formula; space group; functional; reflectance at a wavelength of 450 nm [%]; reflectance at a wavelength of 550 nm [%]; reflectance at a wavelength of 633 nm [%]; reflectance at a wavelength of 650 nm [%]
tetragonal vanadium ruthenium boride (V2RuB2); #127; DFT-r2SCAN; 58; 54; 54; 54
Rh6Al2B; Fm-3m; DFT-r2SCAN; 58; 68; 62; 61
hexagonal intermetallic LaPt2Ga; #194; DFT-r2SCAN; 45; 42; 51; 54
Sc6In2N; Fm-3m; DFT-r2SCAN; 46; 42; 50; 49
rhombohedral chromium ruthenium nitride (Cr2RuN); #160; DFT-r2SCAN; 60; 62; 63; 63
tetragonal intermetallic TiTa3Nb4; #123; DFT-r2SCAN; 49; 45; 53; 56
cubic scandium tin carbide (Sc6Sn2C); #225; DFT-r2SCAN; 46; 43; 40; 39
tetragonal intermetallic MoNi2Pd; #123; DFT-r2SCAN; 65; 64; 62; 63
tetragonal intermetallic BaGa2Sn2; #139; DFT-r2SCAN; 66; 61; 54; 54
V4C2AsS; P-6m2; DFT-r2SCAN; 41; 52; 52; 52
cubic intermetallic RhPtCuIn; #216; DFT-r2SCAN; 51; 52; 56; 57
tetragonal intermetallic La4YAg; #123; DFT-r2SCAN; 60; 63; 63; 64
tetragonal NbCuGeSi; #129; DFT-r2SCAN; 54; 53; 55; 54
monoclinic intermetallic Sr2Pt2Bi3; #12; r²SCAN+rVV10; 46; 55; 56; 56
orthorhombic intermetallic W2NiRh; #25; DFT-r2SCAN; 55; 56; 57; 58
tetragonal intermetallic TiVIr6; #123; DFT-r2SCAN; 68; 65; 65; 64
tetragonal lanthanum rhodium iridium germanide (LaRhIrGe2); #129; DFT-r2SCAN; 42; 48; 51; 53
monoclinic silver bismuth gold selenide (AgBiAuSe3); #11; r²SCAN+rVV10; 50; 43; 37; 36
tetragonal intermetallic SrPd9Ga2; #141; DFT-r2SCAN; 52; 55; 56; 56
monoclinic KCuTiSeS2; #11; DFT-r2SCAN; 23; 33; 33; 33
cubic calcium silver antimonide (Ca2AgSb); #225; r²SCAN+rVV10; 46; 36; 39; 40
Zr5Zn4Al; P4/mmm; DFT-r2SCAN; 54; 57; 54; 54
orthorhombic intermetallic Rh5PdAl6; #71; DFT-r2SCAN; 39; 44; 49; 50
ErCo6Ge6; P6/mmm; DFT-r2SCAN; 47; 46; 45; 45
orthorhombic intermetallic YAuGa4; #63; DFT-r2SCAN; 65; 64; 65; 65
orthorhombic lanthanum palladium telluride (La4PdTe3); #65; r²SCAN+rVV10; 25; 27; 20; 19
trigonal Ti4Al2ON; #164; DFT-r2SCAN; 50; 52; 53; 54
tetragonal intermetallic Sr2Rh4AuSn3; #115; DFT-r2SCAN; 50; 53; 57; 57
Y3Ag4Sn2Si2; Immm; DFT-r2SCAN; 49; 50; 50; 51
orthorhombic intermetallic WMoNi4; #47; DFT-r2SCAN; 63; 60; 59; 59
hexagonal intermetallic LaMgNi2; #194; DFT-r2SCAN; 51; 57; 57; 57
Ca7As3N2; Cmmm; r²SCAN+rVV10; 29; 22; 18; 17